First-principles data

Calculations on water-induced Ge–Se bond scission in aqueous GeH2(OH)-SeGeH3 (a molecular model of GeSe) (3 additional explicit water molecules, pure water, direct pathway without an adduct) with r2SCAN-D4/SMD//B3LYP-D4 (remark: this method missed its lab check) yield a G_rel of the reactant complex (RC) at 25 °C, with the infinitely separated reactants set to zero of 11.3 kJ/mol, a free-energy barrier from the separated reactants for Ge–O bond formation and Ge–Se bond cleavage with hydrogen transfer at 25 °C of 62.9 kJ/mol and a G_rel of the product complex (25 °C, reference: infinitely separated reactants) of 46.5 kJ/mol. With LC-ωPBE-D3(BJ)/SMD//B3LYP-D4, we obtain for Si–O bond cleavage in the silicon oxynitride cluster model Si(OH)3-OSi(NH2)3 by H3PO4 in aqueous solution (3 additional explicit water molecules, 1 M etchant, associative mechanism) (remark: this method missed its lab check) a G_rel of the reactant complex (RC) at 25 °C, with the infinitely separated reactants set to zero of -25.4 kJ/mol, a Gibbs energy of activation Δ‡G for TS1 measured from the isolated reactants (formation of the Si-O bond, 25 °C) of 20.9 kJ/mol, a Gibbs free energy of the intermediate (adduct) relative to the separated reactants at 25 °C of 5.6 kJ/mol, a free energy at 25 °C of the transition state TS2 for Si–O cleavage with 2-fold H transfer relative to the reactants at infinite separation of 36.2 kJ/mol and a G_rel of the product complex (25 °C, reference: infinitely separated reactants) of -15.8 kJ/mol. Calculations on the Si-N cleavage reaction in silicon nitride wet etching by aqueous H2F3⁻ (model cluster Si(NH2)2(OH)-NH2) (3 additional explicit water molecules, 1 M etchant, associative mechanism) with r2SCAN-D4/SMD//B3LYP-D4 (remark: this method missed its lab check) yield a G_rel of the reactant complex (RC) at 25 °C, with the infinitely separated reactants set to zero of -13.0 kJ/mol, a Gibbs energy of activation Δ‡G for TS1 measured from the isolated reactants (formation of the Si-F bond, 25 °C) of 6.0 kJ/mol, a Gibbs free energy of the first intermediate (adduct) relative to the separated reactants at 25 °C of -51.7 kJ/mol, a Gibbs free energy of the second intermediate (adduct) relative to the separated reactants at 25 °C of -49.0 kJ/mol, a Gibbs free energy of TS2 (Si–N bond cleavage) relative to the separated reactants at 25 °C of -33.7 kJ/mol and a G_rel of the product complex (25 °C, reference: infinitely separated reactants) of -106.7 kJ/mol. With r2SCAN-D4/SMD//B3LYP-D4, we obtain for water-induced Si–O bond scission in aqueous SiF3-OSiH3 (a molecular model of SiO2) (associative pathway in pure water, 4 extra explicit H2O) (remark: this method missed its lab check) a G_rel of the reactant complex (RC) at 25 °C, with the infinitely separated reactants set to zero of 23.3 kJ/mol, a Gibbs energy of activation Δ‡G for TS1 measured from the isolated reactants (formation of the Si-O bond, 25 °C) of 29.0 kJ/mol, a Gibbs free energy of the first intermediate (adduct) relative to the separated reactants at 25 °C of 2.3 kJ/mol, a Gibbs free energy of the second intermediate (adduct) relative to the separated reactants at 25 °C of -2.9 kJ/mol, a Gibbs free energy change from the isolated reactants to the third transition state (coupled Si-O cleavage and H transfer) at 25 °C of 27.5 kJ/mol and a G_rel of the product complex (25 °C, reference: infinitely separated reactants) of 8.6 kJ/mol. Calculations on the wet-etch step in which aqueous F⁻ breaks the Si-O bond of the SiGe cluster model SiH(GeH3)2-OH (3 additional explicit water molecules, 1 M etchant, associative mechanism) with LC-ωPBE-D3(BJ)/SMD//B3LYP-D4 (remark: this method missed its lab check) yield a G_rel of the reactant complex (RC) at 25 °C, with the infinitely separated reactants set to zero of 22.3 kJ/mol, a Gibbs energy of activation Δ‡G for TS1 measured from the isolated reactants (formation of the Si-F bond, 25 °C) of 48.0 kJ/mol, a Gibbs free energy of the intermediate (adduct) relative to the separated reactants at 25 °C of 37.1 kJ/mol and a G_rel of the product complex (25 °C, reference: infinitely separated reactants) of 96.1 kJ/mol. Calculations on the aqueous cleavage of the Ti-O bond of Ti(OH)F2-OTi(OH)3 (a cluster model of TiO2) by HCl (3 further explicit waters, etchant at 1 mol/L, its parts already together, a path on which the metal first binds the new group) with r2SCAN-D4/SMD//B3LYP-D4 (remark: this method missed its lab check; includes the metal's uptake of water; the metal may hold too few waters; forms with a further bridge, which can be much lower, were left out) yield a G_rel of the reactant complex (RC) at 25 °C, with the infinitely separated reactants set to zero of -38.9 kJ/mol, a Gibbs free energy of the intermediate (bond intact, new non-water ligand on the metal) relative to the separated reactants at 25 °C of -12.3 kJ/mol, a Gibbs free energy of TS2 (Ti–O bond cleavage) relative to the separated reactants at 25 °C of 1.9 kJ/mol and a G_rel of the product complex (25 °C, reference: infinitely separated reactants) of -16.9 kJ/mol. With LC-ωPBE-D3(BJ)/SMD//B3LYP-D4, we obtain for the aqueous reaction of HF with the Si model cluster SiH3-SiH3 that cleaves its Si–Si bond (2 additional explicit water molecules, 1 M etchant, associative mechanism) (remark: this method missed its lab check) a G_rel of the reactant complex (RC) at 25 °C, with the infinitely separated reactants set to zero of 28.1 kJ/mol, a free energy of activation from the separated reactants to the first transition state at 25 °C (Si–F bond formation with 2 hydrogen transfers) of 122.0 kJ/mol, a Gibbs free energy of the intermediate (adduct) relative to the separated reactants at 25 °C of 116.5 kJ/mol, a ΔG‡ measured from the separated reactants at 25 °C (TS2: Si–Si scission and H transfer) of 124.6 kJ/mol and a G_rel of the product complex (25 °C, reference: infinitely separated reactants) of -51.1 kJ/mol. With LC-ωPBE-D3(BJ)/SMD//B3LYP-D4, we obtain for the aqueous oxidation of the Ge-Ge bond of Ge(OGeH3)3-GeH3 (a cluster model of germanium under its native oxide) by peracetic acid (3 extra explicit H2O, [etchant] = 1 M, multistep oxidation pathway) (remark: this method missed its lab check) a G_rel of the reactant complex (RC) at 25 °C, with the infinitely separated reactants set to zero of 12.2 kJ/mol, a Gibbs free energy of the intermediate (adduct) relative to the separated reactants at 25 °C of 36.5 kJ/mol, a relative free energy ΔG of transition state 2 (2 H transfers accompanying Ge–O formation and rupture of Ge–Ge and O–O) at 25 °C with the separated reactants taken as zero of 127.4 kJ/mol and a G_rel of the product complex (25 °C, reference: infinitely separated reactants) of -356.5 kJ/mol.